Computed values

At the BEEF-vdW level, tetragonal K2LaNb5O15 (P4/mbm) (biaxially strained by -3.6% in the (001) plane) shows a reciprocal of the direction-averaged inverse hole effective mass of 3.216 mₑ, a total energy per atom referenced to zero strain of 40.33 meV/atom and a half-trace of the in-plane stress tensor (compression negative) of -13.22 GPa. According to PBEsol+SOC, monoclinic BaSr2S3 (C2/m) has a reciprocal of the direction-averaged inverse hole effective mass of 0.534 mₑ and an energy relative to the ordered Immm structure of -3.378 meV/atom. According to PBEsol, monoclinic Ag4Cd2SnGeS8 (Pm) (under an applied pressure of 3 GPa) has a reciprocal of the direction-averaged inverse hole effective mass of 0.261 mₑ. According to LDA, orthorhombic ordered In0.5Sc0.5N (Pmc21) has a reciprocal of the direction-averaged inverse hole effective mass of 1.548 mₑ. At the r²SCAN level, Be2SnSiPAs3 (P1) shows a reciprocal of the direction-averaged inverse hole effective mass of 0.230 mₑ. According to MGGAC, cubic Hf3N4 (I-43d) has a reciprocal of the direction-averaged inverse hole effective mass of 0.513 mₑ. At the r²SCAN level, orthorhombic ordered Cd0.75Hg0.25Te (Fmm2) (ε_[110] = +1.5%, uniaxial) shows a reciprocal of the direction-averaged inverse hole effective mass of 0.167 mₑ. According to PBEsol, tetragonal KAgCrO4 (I-4) (remark: doubtful) has a reciprocal of the direction-averaged inverse hole effective mass of 7.290 mₑ. At the r²SCAN level, BeCdGe2P4 (I-4) shows a reciprocal of the direction-averaged inverse hole effective mass of 0.247 mₑ. According to PBEsol, Föppl-structure lithium peroxide (ε_[1-100] = -1.5%, uniaxial) has a reciprocal of the direction-averaged inverse hole effective mass of 2.590 mₑ, a median of the energy distribution of optical transitions of 9.291 eV, a total energy per atom referenced to zero strain of 1.061 meV/atom and a σ (uniaxial, tension positive) of -2.359 GPa. At the mBEEF level, monoclinic K4ThO4 (C2/m) (remark: doubtful) shows a reciprocal of the direction-averaged inverse hole effective mass of 3.484 mₑ. At the r²SCAN level, CdZn5SSe5 (P3m1) (-2.4% uniaxial strain along [11-20], other dimensions held) shows a reciprocal of the direction-averaged inverse hole effective mass of 0.370 mₑ, a total energy per atom referenced to zero strain of 4.589 meV/atom and a σ (uniaxial, tension positive) of -2.511 GPa. According to PBEsol, cubic Al2Si2O7 (Fd-3m) (lattice parameters set to Sc2Si2O7 values) (remark: doubtful) has a reciprocal of the direction-averaged inverse hole effective mass of 1.525 mₑ. According to LDA, defect chalcopyrite cadmium aluminum selenide (biaxially strained by +1.6% in the (001) plane) (remark: doubtful) has a reciprocal of the direction-averaged inverse hole effective mass of 0.383 mₑ. At the HSE06 level, tetragonal NaCu2InTiSe4 (P-42m) (lattice parameters set to Cu2AgInTiSe4 values) (remark: doubtful) shows a reciprocal of the direction-averaged inverse hole effective mass of 1.393 mₑ. According to rVV10, C10H8Cl2CuI2N2 (P-1) has a reciprocal of the direction-averaged inverse hole effective mass of 1.879 mₑ and a maximum atom-resolved spin moment of 0.530 Bohr magnetons.